FeSi-type RuSi (P213), -0.75% biaxial strain in the (001) plane / DFT-PBEsol / volume: 12.8 A^3/atom
LiSbS2 (P3m1, #156) / WC / volume: 24.7 A^3/atom